Calculated properties

HSEsol gives BeMg20Se21 [P1] a heat of formation of -1.38 eV/atom. HSEsol gives Sn16Cd7PtMg8P32 [P-4] a calculated SOC-corrected band gap of 0.61 eV, a ρ of 4.33 g/cm^3 and a decomposition energy ΔE_d (compound minus competing phases) of 51 meV atom⁻¹. HSE gives ScLaSi2B2O10 [Pc] a heat of formation of -3.05 eV/atom. r²SCAN predicts that Ga2Al4CrV4SiO24 [P1] has a bulk modulus B of 100 GPa. r²SCAN predicts that Ga2In5N7 [P21] has a shear elastic modulus of 69 GPa and an elastic modulus of 180 GPa. r²SCAN predicts that LiRh2Si2 [P4/mbm] has a bulk modulus B of 180 GPa. RPBE gives a Ti5C4O2(0001) slab [R-3m] (remark: on (0001), next to O) an E_ads(dissociated H2, adjacent fragments, RPBE) of 0.16 eV. HSE gives NbTaCs2N4 [I-4] a calculated band gap of 2.89 eV. r2SCAN+rVV10 predicts that Bi2Nb5Te2 [Pmna] has a ρ of 8.63 g/cm^3, a cohesive energy of 5.09 eV/atom and a density of states at the Fermi energy of 0.711 per eV per atom. GGA-PBEsol predicts that UHf3C4 [Pm-3m] has a bulk modulus B of 242 GPa. r²SCAN gives Sn2Cu2Ir3Hf3Sc2Sb3 [R3m] a bulk modulus B of 132 GPa. r²SCAN gives AlCo3Fe2 [P4/nmm] a net spin moment of 1.67 μB/atom.